First-principles data

When Sn in place of Si at the interface of CoSi2(110) on Si(110) (1.59×10¹⁴ per cm²) is calculated with HSE06 (remark: the contact is strongly strained; an idealized interface; the same calculation in r2SCAN failed its lab check), the E$_{seg}$ (from bulk Si) is -0.20 eV, the interfacial segregation energy relative to bulk CoSi$_2$ is -1.06 eV and the partitioning energy (bulk CoSi$_2$ minus bulk Si) is 0.86 eV. When Ga in place of In at the interface of Au(001) on InP(001) (1.43×10¹⁴ per cm²) is calculated with r²SCAN (remark: an idealized interface; this method failed its lab check on Si and Ge), the interfacial segregation energy relative to bulk InP is -0.01 eV and the n-type SBH modulation by the interfacial dopant, relative to the undoped contact is -0.01 eV.